First-principles data

According to r2SCAN+rVV10, TiN(100) (Fm-3m)/CaIn₂P₂(0001) (P6₃/mmc) has a shortest nearest-neighbor distance across the interface of 2.36 Å and an interface dipole barrier of -1.71 eV.
According to r2SCAN+rVV10, MgGeAs₂(110) (I-42d)/AlInP₂(100) (P-4m2) [zincblende (110)] has an ideal work of separation of 1.81 J m⁻², a distance between the closest film and substrate atoms of 2.37 Å and an interface dipole potential step of -0.32 eV.
According to r2SCAN+rVV10, monolayer WSi2N4 on ZrTe2 has a work of adhesion W_adh for rigid separation of 0.273 J m⁻², an out-of-plane spacing between the 2D layer and the electrode of 3.524 Å, a work function Φ of the contact of 5.003 eV and a vacuum level shift on adding the 2D layer of -0.158 eV.
According to r2SCAN with HSE06 band edges, the Mo₃Si/Si(110) interface, with As segregated at the interface (remark: this method failed its lab check) has an n-type Schottky barrier of 0.37 eV and a p-type Schottky barrier of 0.75 eV.
According to r2SCAN+rVV10, Pnma YScO3(100) on Im-3m W(110) (remark: carriers leaked into the film; this method missed its lab check) has an out-of-plane static dielectric constant of the film of 20.2.
At the r2SCAN+rVV10 with HSE06 band edges level, the Cu₃Au(111)/single-layer phosphorene junction (remark: this method failed a lab check: a barrier's change between two contacts, against spectra) shows an n-type Schottky barrier of 0.435 eV and a p-type Schottky barrier of 1.082 eV.
According to r2SCAN+rVV10, V(100) (Im-3m)/Ag₂GeS₃(110) (Cmc2₁) has a shortest nearest-neighbor distance across the interface of 2.27 Å and an interface dipole barrier of -0.96 eV.
At the DFT (r2SCAN) level, the NiSi₂/Si(001) interface, with As segregated at the interface shows an interface energy of 0.59 J m⁻².
At the r2SCAN+rVV10 with HSE06 band edges level, InN(10-10) (P6₃mc) with an AlGa₃N₄(010) (Cm) [wurtzite (11-20)] overlayer shows a valence band offset (AlGa₃N₄ relative to InN) of -0.92 eV and a conduction band offset (AlGa₃N₄ relative to InN) of 2.13 eV.
At the r2SCAN with HSE06 band edges level, Tm on 6H-SiC(000-1) (remark: this method failed its lab check; 4f levels left out) shows an n-type Schottky barrier of 1.96 eV and a p-type Schottky barrier of 0.95 eV.
At the DFT (r2SCAN) level, the Ag₃In/GaN(0001) interface shows an interface energy of 1.20 J m⁻².
According to r2SCAN+rVV10, AlInAs₂(100) (P-4m2) [zincblende (110)]/As₂Te₃(201) (C2/m) has a work of separation W_sep of 0.39 J m⁻², a shortest nearest-neighbor distance across the interface of 2.59 Å and an interface dipole barrier of 0.19 eV.
According to r2SCAN+rVV10, Co(110) (Fm-3m)/HfS₃(001) (P2₁/m) has a shortest nearest-neighbor distance across the interface of 2.23 Å and an interface dipole barrier of -0.35 eV.
At the r2SCAN+rVV10 with HSE06 band edges level, WC(10-10) (P-6m2) on Cu₂ZnGeTe₄(001) (I-4) (remark: this method failed a lab check: a barrier's change between two metals on one substrate) shows an n-type Schottky barrier of 0.20 eV and a p-type Schottky barrier of 0.19 eV.
According to r2SCAN+rVV10, a film of Mo(110) on Nb₂C(0001) (anti-CdI2 structure) has a work of separation W_sep of 5.32 J m⁻², an adhesion energy Wad (capped at twice the metal's surface energy) of 5.32 J m⁻², a wetting angle of 55 ° and a vertical distance across the interface of 2.41 Å.
According to r2SCAN+rVV10, MnPt(001) (P4/mmm)/ZnGa₂O₄(100) (Fd-3m) has a shortest nearest-neighbor distance across the interface of 1.89 Å and an interface dipole barrier of -1.43 eV.
According to hybrid DFT (HSE06), I-42d CuGaTe2(110) on F-43m CdSe(110) (remark: this method missed its lab check) has a conduction band offset (CuGaTe₂ relative to CdSe) of 1.02 eV.
According to r2SCAN+rVV10, Ti₅Si₄(101) (P4₁2₁2)/Ni₃C(10-14) (R-3c) has a work of separation W_sep of 4.44 J m⁻², a shortest nearest-neighbor distance across the interface of 2.19 Å and a ΔΦ (Ti₅Si₄ relative to Ni₃C) of 0.41 eV.
According to r2SCAN+rVV10, MoO₂(100) (P2₁/c)/ScAlN₂(100) (Pmc2₁) [wurtzite (11-20)] (remark: this method failed a lab check: work of separation) has a work of separation W_sep of 2.96 J m⁻².
According to r2SCAN+rVV10 with HSE06 band edges, Zn₂V₂O₇(111) (C2/m) with a TiO₂(100) (P4₂/mnm) overlayer has a valence band offset (TiO₂ relative to Zn₂V₂O₇) of 0.37 eV and a conduction band offset (TiO₂ relative to Zn₂V₂O₇) of 0.29 eV.
According to r2SCAN+rVV10 with HSE06 band edges, MoSi₂(001) (I4/mmm) on Zr₃N₄(100) (Pnma) (remark: this method failed a lab check: a barrier's change between two metals on one substrate) has an n-type Schottky barrier of 0.15 eV and a p-type Schottky barrier of 1.81 eV.
At the hybrid DFT (HSE06) level, Mn incorporated on Ga or In sites at the In₀.₂₅Ga₀.₇₅As/GaAs(001) heterojunction interface (1.56×10¹⁴ per cm²) shows an energy difference ΔE (Ga site in the bulk-like region of GaAs minus main interfacial site) of 0.21 eV, a ΔE (substituting for Ga in In₀.₂₅Ga₀.₇₅As atomic layer 2, relative to the main interface site) of 0.00 eV and an energy difference ΔE (Ga site in the bulk-like region of In₀.₂₅Ga₀.₇₅As minus main interfacial site) of -0.03 eV.
At the r2SCAN with hybrid band edges level, the a-Dy₀.₆Hf₀.₄O₁.₄₆N₀.₁₆/GaN heterojunction (remark: a learned potential made the glass; this method failed a lab check: barrier for electrons; 4f levels left out) shows a conduction band offset (CBO, Dy₀.₆Hf₀.₄O₁.₄₆N₀.₁₆ minus GaN) of 1.335 eV.
According to r2SCAN with hybrid band edges, the a-BTbO₃/GaAs heterojunction (remark: a learned potential made the glass; this method failed its lab check; 4f levels left out) has a conduction band offset (CBO, BTbO₃ minus GaAs) of 2.703 eV and a valence band offset (VBO, barrier for holes from GaAs into BTbO₃) of 3.222 eV.